First-principles data

Al4Ga2PN5 (space group C2)
functional: r²SCAN
electron effective mass m*: 0.32 m_0

Nb2MoCu (space group P4/mmm), neutral antisite niobium on the copper sublattice, supercell size: 32 atoms
functional: HISS
N(E) within ~0.4 eV of EF: 0.598 states/eV per atom

LuH2Br (space group R-3m), sheet, 1 layer
functional: BEEF-vdW
heat of formation: -1.0 eV/atom

Ge2Si (space group P1), germanium-site carbon (site 2 of 8), 1 out of 16
functional: HSE06
substitutional energy: 2.1 eV

Rb2TlInI4 (space group P2/m)
functional: HSE06
a-axis lattice constant: 8.903 angstrom
unit-cell edge length b: 5.141 angstrom
unit-cell parameter c: 8.905 angstrom

double perovskite La2ZnRhO6 (010) surface, d_slab = 11.3 Å
functional: SOGGA
remark: doubtful: it includes the strain energy of another functional's geometry
γ_surf: 1.3 J/m²

Ti2SiAs3 (space group P-4m2), neutral vacant arsenic site (8-fold site), 48-atom supercell, referenced to the pure elements
functional: MACE-MPA-0 (machine-learned potential)
energy of formation: 1.9 eV

ordered In0.8Al0.2As0.4Sb0.6 (100) surface (space group Imm2), d_slab = 4.4 Å
functional: PBEsol
electron affinity χ: 3.9 eV